crystal; space group; system; method; remark; ¹⁷O quadrupolar coupling constant CQ [MHz]; site spin magnetisation (Voronoi-cell integration) [electrons]
α-Al2O3; R-3c; Ga on Al's site next to Zn on Al's site, charge 0, spin 1/2, about C1 symmetry, nucleus: O with 3 Al at 1.84 to 1.92 Å and 1 Zn at 2.16 Å, 2.66 Å from the atom with the most spin; r2SCAN on HSE06 geometries; HSE06, which gave the structure, may spread the hole too far; 2.59; 0.039
monoclinic ZrO2; P21/c, no. 14; H–La complex (H_i–La_Zr), charge +1, spin 1/2, about C1 symmetry, nucleus: O with 2 Zr at 2.06 to 2.13 Å, 1 O at 2.10 Å and 1 La at 2.35 Å, with the most spin; r2SCAN on HSE06 geometries; a lower, rearranged state exists; -7.40; 0.464